DFT results

Crystal; Space group; Case; Theory; Remark; Result
SiGe (F-43m) with Pb on 1.56% of the Ge sites (3.7×10²⁰ cm⁻³); -; ordered alloy, periodic array of neutral dopants, at the undoped r2SCAN lattice, no spin-orbit coupling; LAK on r2SCAN geometries; not checked against measurements; rms electron–impurity matrix element times supercell volume at momentum transfer 0.57 Å⁻¹, 0.04 eV from the band edge 5 eV Å³
reaction Ru(chd)(CO)3* → Ru(chd)(CO)2* + CO* on Ru(10-15) precovered with 5.9 CO per nm²; -; 1.69 nm² cell, chd: 1,3-cyclohexadiene; RPBE//rev-vdW-DF2; any barrier to entering the layer is left out; transition-state level on the energy profile, with the gas-phase reactant as zero -0.35 eV
hydroxylated α-Al2O3(0001) surface with 15.3 bridging OH groups per nm²; -; "band of the bend of CH bonded to two C and Ru (mixed with the C-C stretch of CH bonded to two C and Ru; wag of CH2 bonded to two C; the highest in wavenumber of 7 such; 2 modes per cell) at the reacting site after the step Ru(chd)(CO)3 → Ru(chd)(CO)2* + CO (chd = 1,3-cyclohexadiene), 1.4 nm² cell"; DFT-PBEsol; "such values missed their lab check in r2SCAN+rVV10; the product may have lower forms"; intensity-weighted mean harmonic frequency 1380 cm⁻¹
GaN (wurtzite), Li content 4.17% and Ta content 4.17% of cation sites; -; stress-free, one quasi-random Ga44Li2Ta2N48 cell; DFT (LDA); the same calculation in r2SCAN+rVV10 missed its lab check; "ε∞,⊥ 5.82; high-frequency relative permittivity ε∞ along c 6.05"
HfC (hafnium carbide); Fm-3m; substitutional Co on the C site; DFT (r2SCAN); not checked against measurements; Co impurity formation energy, referenced to bulk Co and diamond 5.08 eV
β-Ga2O3; C2/m; Ca on Ga's site, on the 4i site with 6 O neighbours at a mean 2.00 Å; DFT (r2SCAN); -; "distance between Ca and its nearest neighbor O in the +1 charge state 2.14 Å; Ca off-site displacement, q = +1 0.11 Å"
chlorine substituting for oxygen in amorphous indium gallium zinc oxide (In:Ga:Zn = 3:1:1); -; at an O site originally bonded to In at 2.10 Å, In at 2.18 Å, In at 2.23 Å, In at 2.40 Å, Fermi level at the conduction band minimum, against ½Cl2 and ½O2; HSE06 (relaxed in HSE06); "a learned potential made the glass; not checked against measurements; one site in one model; includes a lasting rearrangement of the glass"; energy required to form the defect in charge state +1 1.02 eV
4H-silicon carbide; -; Au in an interstitial position, 4H polytype, charge +2, spin 1/2, about Cs symmetry, nucleus: Si with 4 C at 1.83 to 1.90 Å, 1.83 Å from the atom with the most spin; hybrid DFT (HSE06); -; "net unpaired spin inside the atomic Voronoi polyhedron 0.011 electrons; atomic s spin population ρs (PAW sphere) -0.002 electrons; Np↑ − Np↓ in the atom's PAW sphere -0.005 electrons; integrated d spin density inside the atomic PAW sphere 0.010 electrons"
Co (cobalt); P6_3/mmc; one helium atom captured by a single vacancy, ferromagnetic, He next to 12 Co; RPBE; not checked against measurements; "Eb of interstitial He to the vacancy (no ZPE, Eb > 0 for attraction) 2.50 eV; interstitial He–vacancy binding energy including zero-point energy (positive = attractive) 2.52 eV"
excess Sn atom in non-crystalline LaAlO3; -; charge 0, mean over cells' lowest sites; PBEsol on r2SCAN geometries; "not checked against measurements; a learned potential made the glass"; "E_sol (ref. bulk Sn) 2.21 eV; solution energy relative to an isolated Sn atom -1.36 eV"
aluminum-assisted abstraction MoF6* + Al* → MoF5* + AlF* on Mo(321) precovered with 5.4 Al per nm²; -; 1.11 nm² cell; harmonic transition-state theory on optB88-vdW//rev-vdW-DF2; "the same calculation in rev-vdW-DF2 missed its lab check on clean surfaces' barriers; a lower minimum lies just before the saddle; may be too fast, as any rise to the separated fragments isn't counted; further bonds break past the saddle"; "log10(kf/s⁻¹) at 200 °C, per site at unit coverages 11.1; log10(kf/s⁻¹) at 300 °C, per site at unit coverages 11.4; log10(kf/s⁻¹) at 400 °C, per site at unit coverages 11.7"
amorphous SiOCN with 11 at.% H (Si40O40N18C10H14 model); -; reaction Si-C + H2S → Si-SH + H-C of one molecule with one Si-C bond, at one 1.86 Å bond picked as typical, with the attacked Si bonded to 2 O, 1 N and 1 C, and the leaving C to 2 H and 2 Si at angles of 109°, 110° and 112° to the bond; r2SCAN+rVV10; "not checked against measurements; the glass is a bond-switching model"; E(pre-reaction complex) − E(empty glass) − E(free molecule) -0.64 eV